DFT results

r2SCAN run on Ta3Li2 in I4/mmm, on the lattice of Ta3Cu2 finished: average distance from each atom to its closest neighbor = 2.683 Å, ⟨dNN⟩ (Li site, 14-fold coordination) = 2.891 Å
r2SCAN run on La2PTe in R-3m, on the lattice of La2AsTe finished: average distance from each atom to its closest neighbor = 3.105 Å, ⟨dNN⟩ (P site, 6-fold coordination) = 3.030 Å
PBEsol run on KBrCl2 in R-3m, on the lattice of RbBrCl2 finished: average distance from each atom to its closest neighbor = 2.645 Å, ⟨dNN⟩ (K site, 8-fold coordination) = 3.452 Å
HSE06 run on KTlBa2Br6 in R3, on the lattice of KTlPb2Br6 finished: average distance from each atom to its closest neighbor = 3.132 Å, ⟨dNN⟩ (Ba site, 6-fold coordination) = 3.157 Å
HSE06 run on CsAuMgTe2 in Cmme, +3% biaxial strain in the (010) plane, other dimensions held finished: average distance from each atom to its closest neighbor = 2.949 Å, distance from tellurium to the closest atom in its first coordination shell = 2.602 Å, distance from tellurium to the furthest atom in its first coordination sphere = 2.847 Å
rVV10 run on VTe2 in P-3m1, +2.4% shear strain between [1-100] and [0001] finished: average distance from each atom to its closest neighbor = 2.739 Å, distance from tellurium to the closest atom in its first coordination shell = 2.739 Å, distance from tellurium to the furthest atom in its first coordination sphere = 2.746 Å
r2SCAN run on InRhPdZn in F-43m, on the lattice of CdRhPdZn finished: average distance from each atom to its closest neighbor = 2.697 Å, ⟨dNN⟩ (In site, 8-fold coordination) = 2.697 Å
r2SCAN run on CdHgSTe in R3m, -3.6% biaxial strain in the (10-10) plane, other dimensions held finished: average distance from each atom to its closest neighbor = 2.590 Å, distance from mercury to the closest atom in its first coordination shell = 2.568 Å, distance from mercury to the furthest atom in its first coordination sphere = 2.787 Å
r2SCAN run on Ba2Bi2O2S3 in C2/m, -2.25% biaxial strain in the (100) plane, other dimensions held finished: average distance from each atom to its closest neighbor = 2.426 Å, distance from oxygen to the closest atom in its first coordination shell = 2.063 Å, distance from oxygen to the furthest atom in its first coordination sphere = 2.063 Å
r2SCAN run on La2TeS in R3m, on the lattice of Y2TeS finished: average distance from each atom to its closest neighbor = 2.850 Å, average distance from the La site to its first coordination shell = 2.883 Å
r2SCAN run on Rb2HfIBr5 in I4mm, +0.75% shear strain between [110] and [001] finished: average distance from each atom to its closest neighbor = 2.910 Å, distance from iodine to the closest atom in its first coordination shell = 2.873 Å, distance from iodine to the furthest atom in its first coordination sphere = 2.873 Å
PBEsol run on ScAuO2 in P63/mmc, +1% biaxial strain in the (0001) plane, other dimensions held finished: average distance from each atom to its closest neighbor = 2.061 Å, distance from gold to the closest atom in its first coordination shell = 2.042 Å, distance from gold to the furthest atom in its first coordination sphere = 2.042 Å
r2SCAN run on Al3As2Sb in Imm2, +4.5% biaxial strain in the (010) plane, other dimensions held finished: average distance from each atom to its closest neighbor = 2.552 Å, distance from antimony to the closest atom in its first coordination shell = 2.716 Å, distance from antimony to the furthest atom in its first coordination sphere = 2.717 Å
r2SCAN run on Mn5S2Te3 in R3m, on the lattice of Zn5S2Te3 finished: average distance from each atom to its closest neighbor = 2.472 Å, ⟨dNN⟩ (Mn site, 4-fold coordination) = 2.542 Å
r2SCAN run on Ti2TaNi in P4/mmm, on the lattice of Ti2MoNi finished: average distance from each atom to its closest neighbor = 2.638 Å, ⟨dNN⟩ (Ta site, 14-fold coordination) = 2.876 Å
r2SCAN run on CdGeP2 in I-42d, on the lattice of CdGeAs2 finished: average distance from each atom to its closest neighbor = 2.486 Å, ⟨dNN⟩ (P site, 4-fold coordination) = 2.549 Å
r2SCAN run on NbMoPd in P4/nmm, +2% biaxial strain in the (001) plane, other dimensions held finished: average distance from each atom to its closest neighbor = 2.739 Å, distance from palladium to the closest atom in its first coordination shell = 2.719 Å, distance from palladium to the furthest atom in its first coordination sphere = 3.305 Å
r2SCAN run on ZrMoN2 in P312, on the lattice of TiMoN2 finished: average distance from each atom to its closest neighbor = 2.128 Å, ⟨dNN⟩ (Zr site, 6-fold coordination) = 2.183 Å
r2SCAN run on In2Si in I4/mcm, on the lattice of In2Al finished: average distance from each atom to its closest neighbor = 2.927 Å, ⟨dNN⟩ (Si site, 2-fold coordination) = 2.688 Å
r2SCAN run on CaLi2As2 in P-3m1, on the lattice of CaCu2As2 finished: average distance from each atom to its closest neighbor = 2.561 Å, ⟨dNN⟩ (Li site, 4-fold coordination) = 2.480 Å
r2SCAN run on ScAuGe in F-43m, on the lattice of ScAuSn finished: average distance from each atom to its closest neighbor = 2.801 Å, ⟨dNN⟩ (Ge site, 4-fold coordination) = 2.801 Å
r2SCAN run on TiPt2O6 in P-31m, on the lattice of HfPt2O6 finished: average distance from each atom to its closest neighbor = 2.042 Å, ⟨dNN⟩ (Ti site, 6-fold coordination) = 2.050 Å
r2SCAN run on wurtzite BeO in P63mc, +2% uniaxial strain along [11-20], other dimensions held finished: average distance from each atom to its closest neighbor = 1.651 Å, distance from beryllium to the closest atom in its first coordination shell = 1.651 Å, distance from beryllium to the furthest atom in its first coordination sphere = 1.662 Å
r2SCAN run on Os3As2 in P-3m1, +1.5% shear strain between [0001] and [11-20] finished: average distance from each atom to its closest neighbor = 2.440 Å, distance from arsenic to the closest atom in its first coordination shell = 2.397 Å, distance from arsenic to the furthest atom in its first coordination sphere = 2.640 Å